Simulation summary

a 5-layer stack of WS2 in AbA BcB AbA BaB AcA stacking, sites lettered from the bottom, anions in capitals
functional: r2SCAN+rVV10
remark: not checked against measurements
valence band maximum relative to the vacuum above (at Γ): -5.359 eV
share of the valence band maximum on layer 1 from the bottom: 8 %
share of the valence band maximum on layer 2 from the bottom: 34 %
share of the valence band maximum on layer 3 from the bottom: 34 %
share of the valence band maximum on layer 4 from the bottom: 20 %
share of the valence band maximum on layer 5 from the bottom: 5 %

5-layer stack of WSe2 in AbA BcB CbC BcB CbC stacking, sites lettered from the bottom, anions in capitals
functional: r2SCAN+rVV10
remark: not checked against measurements
valence band maximum relative to the vacuum above (at Γ): -5.072 eV
share of the valence band maximum on layer 1 from the bottom: 4 %
share of the valence band maximum on layer 2 from the bottom: 24 %
share of the valence band maximum on layer 3 from the bottom: 39 %
share of the valence band maximum on layer 4 from the bottom: 27 %
share of the valence band maximum on layer 5 from the bottom: 6 %

a 5-layer stack of BN in Ab Bc Ca Bc Cb stacking, sites lettered from the bottom, anions in capitals
functional: HSE06 on r2SCAN+rVV10 geometries
remark: not checked against measurements
valence band maximum relative to the vacuum above (at K): -6.511 eV
share of the valence band maximum on layer 1 from the bottom: 100 %
share of the valence band maximum on layer 2 from the bottom: 0.00 %
share of the valence band maximum on layer 3 from the bottom: 0.00 %
share of the valence band maximum on layer 4 from the bottom: 0.00 %
share of the valence band maximum on layer 5 from the bottom: 0.00 %

a 5-layer stack of MoS2 in AbA BcB CbC BcB CaC stacking, sites lettered from the bottom, anions in capitals
functional: optB86b-vdW
remark: not checked against measurements
valence band maximum relative to the vacuum above: -5.574 eV
conduction band minimum relative to the vacuum above: -4.599 eV